{"formula": "rock-salt MnO", "sg": "No. 225", "xc": "HSE06 hybrid DFT", "maximum on-site magnetic moment [μB]": 4.25, "μ0M [T]": 0.00, "min(E_non-FM) − EFM [meV per magnetic atom]": -89, "expt.": "ordered moment = 5 μB (for Mn, neutron diffraction)"}
{"formula": "Ag₂ZnRuO₄", "sg": "No. 13", "xc": "r2SCAN meta-GGA", "remark": "the magnetic order is undecided", "maximum on-site magnetic moment [μB]": 1.17, "μ0M [T]": 0.23, "Fermi-level spin polarization magnitude [%]": 100, "min(E_non-FM) − EFM [meV per magnetic atom]": 0.0}
{"formula": "NH4CrI3", "sg": "Cc", "xc": "r2SCAN+rVV10", "maximum on-site magnetic moment [μB]": 3.67, "μ0M [T]": 0.00, "min(E_non-FM) − EFM [meV per magnetic atom]": -11}
{"formula": "CsMn₂SbBr₂", "sg": "No. 62", "xc": "r2SCAN meta-GGA", "maximum on-site magnetic moment [μB]": 4.17, "μ0M [T]": 0.00, "min(E_non-FM) − EFM [meV per magnetic atom]": -285}
{"formula": "LaNiMn₂N₃", "sg": "No. 71", "xc": "r2SCAN meta-GGA", "remark": "the magnetic order is undecided", "maximum on-site magnetic moment [μB]": 2.89, "μ0M [T]": 0.00, "Fermi-level spin polarization magnitude [%]": 0.00, "min(E_non-FM) − EFM [meV per magnetic atom]": -115}
{"formula": "HfFe₄P₂", "sg": "No. 136", "xc": "r2SCAN meta-GGA", "maximum on-site magnetic moment [μB]": 2.42, "μ0M [T]": 1.21, "Fermi-level spin polarization magnitude [%]": 44, "min(E_non-FM) − EFM [meV per magnetic atom]": 59.6}
{"formula": "FeCrTe₅", "sg": "No. 58", "xc": "r2SCAN+rVV10", "maximum on-site magnetic moment [μB]": 3.25, "μ0M [T]": 0.39, "Fermi-level spin polarization magnitude [%]": 8, "min(E_non-FM) − EFM [meV per magnetic atom]": 7}
{"formula": "Cu₂Au₂TiO₄", "sg": "No. 2", "xc": "r2SCAN+U", "remark": "the magnetic order is undecided", "maximum on-site magnetic moment [μB]": 0.57, "μ0M [T]": 0.04, "Fermi-level spin polarization magnitude [%]": 25, "min(E_non-FM) − EFM [meV per magnetic atom]": -28}
{"formula": "beta-Co2As2O7", "sg": "C2/m", "xc": "r2SCAN+U", "maximum on-site magnetic moment [μB]": 2.63, "μ0M [T]": 0.00, "min(E_non-FM) − EFM [meV per magnetic atom]": -10}
{"formula": "Co4SbTe3", "sg": "P63/mmc", "xc": "r2SCAN meta-GGA", "maximum on-site magnetic moment [μB]": 1.66, "μ0M [T]": 0.41, "Fermi-level spin polarization magnitude [%]": 24, "min(E_non-FM) − EFM [meV per magnetic atom]": 32}
{"formula": "Sc₅C₂", "sg": "No. 194", "xc": "r2SCAN meta-GGA", "remark": "the magnetic order is undecided", "maximum on-site magnetic moment [μB]": 0.42, "μ0M [T]": 0.06, "Fermi-level spin polarization magnitude [%]": 12, "min(E_non-FM) − EFM [meV per magnetic atom]": 0.0}
{"formula": "NiIrCl₅", "sg": "No. 70", "xc": "r2SCAN+U+rVV10", "remark": "the magnetic order is undecided", "maximum on-site magnetic moment [μB]": 1.65, "μ0M [T]": 0.16, "min(E_non-FM) − EFM [meV per magnetic atom]": 0.0}
{"formula": "BiTiOsO₆", "sg": "No. 1", "xc": "HSE06 hybrid DFT", "maximum on-site magnetic moment [μB]": 1.24, "μ0M [T]": 0.00, "min(E_non-FM) − EFM [meV per magnetic atom]": -22.7}
{"formula": "LuCo₂Tl", "sg": "No. 51", "xc": "r2SCAN meta-GGA", "remark": "the magnetic order is undecided", "maximum on-site magnetic moment [μB]": 1.90, "μ0M [T]": 0.00, "Fermi-level spin polarization magnitude [%]": 0.00, "min(E_non-FM) − EFM [meV per magnetic atom]": -4}
{"formula": "AuVSe₂", "sg": "No. 11", "xc": "r2SCAN+rVV10", "maximum on-site magnetic moment [μB]": 1.76, "μ0M [T]": 0.00, "Fermi-level spin polarization magnitude [%]": 0.00, "min(E_non-FM) − EFM [meV per magnetic atom]": -11.4}
{"formula": "Sr3MnSbF5", "sg": "P63mc", "xc": "r2SCAN+U", "maximum on-site magnetic moment [μB]": 3.96, "μ0M [T]": 0.00, "min(E_non-FM) − EFM [meV per magnetic atom]": -85}
{"formula": "BaLaV₂O₆", "sg": "No. 129", "xc": "HSE06 hybrid DFT", "remark": "the magnetic order is undecided", "maximum on-site magnetic moment [μB]": 1.45, "μ0M [T]": 0.00, "min(E_non-FM) − EFM [meV per magnetic atom]": -9}
{"formula": "Cu3Au-type MnNi₃", "xc": "r2SCAN meta-GGA", "maximum on-site magnetic moment [μB]": 3.54, "μ0M [T]": 1.45, "Fermi-level spin polarization magnitude [%]": 30, "expt.": "ordered moment = 3.18 μB (powder, for Mn, ordered, W = 0.905, neutron diffraction), saturation magnetisation = 1.13 T (aged for maximum atomic ordering, approximate value)"}
{"formula": "Sr₂CoSe₄", "sg": "No. 14", "xc": "r2SCAN meta-GGA", "remark": "the magnetic order is undecided", "maximum on-site magnetic moment [μB]": 1.26}
{"formula": "LaVMn₂", "sg": "No. 63", "xc": "r2SCAN meta-GGA", "maximum on-site magnetic moment [μB]": 3.94, "μ0M [T]": 0.01, "Fermi-level spin polarization magnitude [%]": 3}
{"formula": "VN", "sg": "No. 166", "xc": "r2SCAN meta-GGA", "maximum on-site magnetic moment [μB]": 1.09, "μ0M [T]": 0.00, "Fermi-level spin polarization magnitude [%]": 0.00, "min(E_non-FM) − EFM [meV per magnetic atom]": -83}
{"formula": "CaBiFeO₄", "sg": "No. 62", "xc": "r2SCAN+U", "maximum on-site magnetic moment [μB]": 3.69, "μ0M [T]": 0.00, "min(E_non-FM) − EFM [meV per magnetic atom]": -5.1}
{"formula": "BaGd₂O₄", "sg": "No. 62", "xc": "r2SCAN meta-GGA", "maximum on-site magnetic moment [μB]": 6.85, "μ0M [T]": 0.00, "min(E_non-FM) − EFM [meV per magnetic atom]": -3}
{"formula": "CrHf₃₁N₁₆", "sg": "No. 6", "xc": "r2SCAN meta-GGA", "maximum on-site magnetic moment [μB]": 2.42, "μ0M [T]": 0.00, "Fermi-level spin polarization magnitude [%]": 0.00, "min(E_non-FM) − EFM [meV per magnetic atom]": -47}
{"formula": "VAs", "sg": "Cmcm", "xc": "r2SCAN meta-GGA", "maximum on-site magnetic moment [μB]": 1.56, "μ0M [T]": 0.00, "Fermi-level spin polarization magnitude [%]": 0.00, "min(E_non-FM) − EFM [meV per magnetic atom]": -92}
{"formula": "YCr₂Si₂C", "sg": "No. 123", "xc": "GGA-PBEsol", "remark": "the magnetic order is undecided", "maximum on-site magnetic moment [μB]": 0.44, "μ0M [T]": 0.15, "Fermi-level spin polarization magnitude [%]": 33, "min(E_non-FM) − EFM [meV per magnetic atom]": 3}
{"formula": "SrCoSb₂S₅", "sg": "No. 14", "xc": "r2SCAN meta-GGA", "maximum on-site magnetic moment [μB]": 2.31, "μ0M [T]": 0.00, "min(E_non-FM) − EFM [meV per magnetic atom]": -61}
{"formula": "Li2RuNbO6", "sg": "R-3", "xc": "r2SCAN meta-GGA", "maximum on-site magnetic moment [μB]": 1.44, "μ0M [T]": 0.00, "min(E_non-FM) − EFM [meV per magnetic atom]": -133}
{"formula": "Ba₃IrO₅", "sg": "No. 100", "xc": "r2SCAN+rVV10", "remark": "the magnetic order is undecided", "maximum on-site magnetic moment [μB]": 1.14, "μ0M [T]": 0.22, "min(E_non-FM) − EFM [meV per magnetic atom]": 0.0}
{"formula": "ordered Ta₀.₁₂₅Nb₀.₈₇₅Mn₂Sn", "sg": "No. 225", "xc": "r2SCAN meta-GGA", "maximum on-site magnetic moment [μB]": 3.50, "μ0M [T]": 0.96, "Fermi-level spin polarization magnitude [%]": 34, "min(E_non-FM) − EFM [meV per magnetic atom]": 174}
{"formula": "GaZrO4", "sg": "P1", "xc": "r2SCAN meta-GGA", "maximum on-site magnetic moment [μB]": 0.59, "μ0M [T]": 0.03, "min(E_non-FM) − EFM [meV per magnetic atom]": -1}
{"formula": "Bi₂Cd₂Mn₃In₄Te₈", "sg": "No. 25", "xc": "r2SCAN+rVV10", "maximum on-site magnetic moment [μB]": 4.38, "μ0M [T]": 0.09, "min(E_non-FM) − EFM [meV per magnetic atom]": -68.2}